InAl3P2As2 (space group R3m), at 4 GPa; PBEsol; m<sub>h</sub>* (harmonic average over directions): 0.293 mₑ
rutile TiO2 (space group P42/mnm), -3% biaxial strain in the (001) plane; PBE; m<sub>h</sub>* (harmonic average over directions): 1.855 mₑ; total energy per atom referenced to zero strain: 21.73 meV per atom; mean in-plane stress σ<sub>∥</sub> (positive = tensile): -11.19 GPa; vs measured: unstrained TiO2 (anatase, I41/amd): hole mass = 0.8 m_e (298 K)
thortveitite-type magnesium pyroarsenate (space group #12); r2SCAN; m<sub>h</sub>* (harmonic average over directions): 1.419 mₑ
Cs4BaBr6 (space group R-3c), +3.6% uniaxial strain along [11-20], other dimensions held; PBEsol (remark: doubtful); m<sub>h</sub>* (harmonic average over directions): 1.633 mₑ
CsCNS (space group #62), +3.6% shear strain between [010] and [001]; PBEsol+D3(BJ) (remark: doubtful); m<sub>h</sub>* (harmonic average over directions): 2.708 mₑ
mercury(I) tellurite (space group #28); PBE+D3(BJ); m<sub>h</sub>* (harmonic average over directions): 0.783 mₑ
Cs2NaAlCl6 (space group Fm-3m); r2SCAN (remark: doubtful); m<sub>h</sub>* (harmonic average over directions): 1.682 mₑ
hafnium titanate (space group #119), +1.2% biaxial strain in the (001) plane; PBEsol; m<sub>h</sub>* (harmonic average over directions): 2.250 mₑ; total energy per atom referenced to zero strain: 3.095 meV per atom; mean in-plane stress σ<sub>∥</sub> (positive = tensile): 3.448 GPa
strontium lead hafnium oxide SrPbHf<sub>2</sub>O<sub>6</sub> (space group #25), on the lattice of BaPbHf2O6; PBE (remark: doubtful); m<sub>h</sub>* (harmonic average over directions): 1.769 mₑ
lanthanum hafnium titanium oxide La<sub>4</sub>HfTi<sub>3</sub>O<sub>14</sub> (space group #166), -3.6% biaxial strain in the (0001) plane; PBE; m<sub>h</sub>* (harmonic average over directions): 0.664 mₑ; total energy per atom referenced to zero strain: 37.97 meV per atom; mean in-plane stress σ<sub>∥</sub> (positive = tensile): -13.07 GPa
Li<sub>2</sub>TaSbO<sub>6</sub> (space group #148); PBEsol; m<sub>h</sub>* (harmonic average over directions): 2.132 mₑ; G<sub>VRH</sub>: 104.5 GPa; E<sub>VRH</sub>: 256.2 GPa; C<sub>11</sub>: 279.7 GPa; C<sub>12</sub>: 60.27 GPa
scandium barium bismuth oxide ScBa<sub>2</sub>BiO<sub>6</sub> (space group #225), P4/mmm order with 100% unlike pairs; LDA (remark: doubtful); m<sub>h</sub>* (harmonic average over directions): 1.132 mₑ
bismuth aluminum oxide BiAlO<sub>3</sub> (space group #160), +1.5% biaxial strain in the (0001) plane, other dimensions held; GLLB-SC; m<sub>h</sub>* (harmonic average over directions): 1.712 mₑ
cubic perovskite lead metastannate; revPBE (remark: doubtful); m<sub>h</sub>* (harmonic average over directions): 1.415 mₑ
rutile SnO2 (space group P42/mnm), +3% uniaxial strain along [001], other dimensions held; PBE (remark: doubtful: the gap is so narrow that the bands may be inverted); m<sub>h</sub>* (harmonic average over directions): 1.473 mₑ
HfSi<sub>3</sub>O<sub>8</sub> (space group #5); PBEsol (remark: doubtful); m<sub>h</sub>* (harmonic average over directions): 2.117 mₑ